Calculations on MoWS2Te2 (space group Cm, no. 8) with PET-OMat-S+D3(BJ) (machine-learned potential) yield a cell volume per atom of 21 Å^3/atom. Calculations on a neutral V_P center in PbAu2P2 (space group Cmcm, no. 63) (30-atom supercell, elemental reference states) with rev-vdW-DF2 (remark: doubtful: it includes the strain energy of another functional's geometry) yield a formation energy E_f of 2.2 eV. With DFT-PBE, we obtain for a Ce_Sn center (site 1 of 3) in Sn3GeSi2N8 (space group Pm, no. 6) (1 in every 6 substituted) a cell parameter a of 8.501 Å, a lattice parameter b of 3.182 Å, a lattice parameter c of 8.293 Å, an avg. dopant–NN distance (4 neighbors) of 2.234 Å and a volumetric strain based on volume per atom of 1.119 %. With PET-OMat-S (machine-learned potential), we obtain for CrMoSi2 (space group P21, no. 4) a cell volume per atom of 13 Å^3/atom. With DFT-PBE, we obtain for a neutral Pt vacancy in LiPt (space group P-6m2) (36-atom cell) an avg. 1NN radial relaxation around the defect (+ outward, − inward) of -0.033 Å and a maximum displacement of a host atom from its unrelaxed position of 0.068 Å. Calculations on N substituting for O (site 3 of 3) in GeSi3O8 (space group Cmmm) (6.25% N) with DFT-PBE yield a total magnetic moment per cell of 1 μ_B and a maximum local spin moment of 0.296 μ_B. Calculations on AgAu(11-20) surface (space group R-3m, no. 166) (thickness t = 5.8 Å) with PET-OMAD-S (machine-learned potential) yield a γ_surf of 1.2 J m-2. With DFT-PBEsol, we obtain for a Ge_B center in AlBN2 (space group P3m1, no. 156) (1 in every 9 substituted) a cell parameter a of 2.911 Å, a lattice parameter c of 4.678 Å, an average distance from the dopant site to its nearest neighbor of 1.878 Å and a volumetric strain based on volume per atom of 4.545 %. Calculations on a neutral Cu_i center in AlInMgO4 (space group R3m, no. 160) (28-atom supercell, elemental reference states) with DFT-PBEsol (remark: doubtful: it includes the strain energy of another functional's geometry) yield a formation energy E_f of 3.9 eV. Calculations on a (110) slab of RuAl (~8 Å thick) with DFT (LDA) yield a work function of 5.0 eV. Calculations on AlBi2ScO6 (space group R3, no. 146) with DFT-HSE06 yield a calculated widest band gap in the vicinity of the Fermi level of 4.109 eV and a calculated highest occupied to lowest unoccupied eigenvalue gap of 4.109 eV. Calculations on the (0001) surface of hcp Fe (space group P63/mmc) (5.7 Å film) with DFT-PBE (remark: doubtful) yield a DOS within ~0.2 eV of EF of 1.388 states/eV per atom. With DFT (LDA), we obtain for Ga2SeS(100) surface (space group Pmn21, no. 31) (thickness t = 7.5 Å) an electron affinity (EA) of 4.6 eV. With DFT-PBEsol, we obtain for Sn3SiGe2O12 (space group P2, no. 3) (remark: doubtful: it includes the strain energy of another functional's geometry) an energy relative to the composition-weighted average of SnSiO4 and SnGeO4 in their P2 forms of 7.860 meV per atom. Calculations on a nanosheet of SnO (space group Pmn21, no. 31) (1-layer) with DFT (LDA) (remark: doubtful: it relaxed to a cell whose proportions differ from the given one's by over 8%) yield an effective mass of electrons of 0.39 m_e. Calculations on a neutral Al_Ti center (site 1 of 2) in AlInTi4C2 (space group P-6m2, no. 187) (32-atom supercell, elemental reference states) with DFT-PBE yield a formation energy E_f of 1.9 eV. With HSE06@PBE, we obtain for ZrO2 (space group P42/nmc) a calculated widest band gap in the vicinity of the Fermi level of 6.109 eV and a calculated highest occupied to lowest unoccupied eigenvalue gap of 6.109 eV. Measurements on it find a band gap of 5.8 eV (tetragonal). With DFT-r2SCAN, we obtain for strontianite (SrCO3) (space group Pnma) (remark: doubtful: it includes the strain energy of another functional's geometry) a formation energy per atom of -2.5 eV per atom. In the lab, SrCO3 (Pnma) shows a formation enthalpy of -1218.4 kJ/mol (298 K). With MACE-MPA-0 (machine-learned potential), we obtain for a neutral Ti vacancy in TiSSe (space group P3m1) (27-atom cell, from the pure elements) (remark: doubtful: it includes the strain energy of another functional's geometry) a formation energy E_f of 5.7 eV. Calculations on Ge2Si3 (space group C2/m, no. 12) with DFT-r2SCAN yield a smallest separation between two non-hydrogen atoms of 2.355 Å. With DFT-PBEsol, we obtain for a nanosheet of Bi5SbTe9 a calculated bandgap energy of 0.8 eV. Calculations on a neutral H_i center in Al2GaN3 (space group P2, no. 3) (24-atom supercell, elemental reference states) with SCAN (remark: doubtful: it includes the strain energy of another functional's geometry) yield a formation energy E_f of 3.6 eV. With PBE+D3(BJ), we obtain for a nanosheet of Mo2SSe3 (space group C2/m, no. 12) (1-layer) a formation energy per atom of -0.7 eV per atom. Calculations on MgZnCdO3 (space group Cm) with DFT-r2SCAN yield an effective mass of electrons of 0.21 m_e.